Computed values

At the r2SCAN level, Dy1 P3 Zn3 (P63/mmc, No. 194) shows a distance to the next valence band of 0.00 eV.
At the r2SCAN+rVV10 level, Co1 Pd1 Se4 (P2/m, No. 10) shows a colour CIELAB (L*) of 80, a colour CIELAB (a*) of -1, a colour CIELAB (b*) of 1 and a colour CIELAB (C*) of 1.